DFT results

We ran r2SCAN on Mg₁₄VZn in Amm2, No. 38 and found that its states at the Fermi level is 0.33 per eV per atom.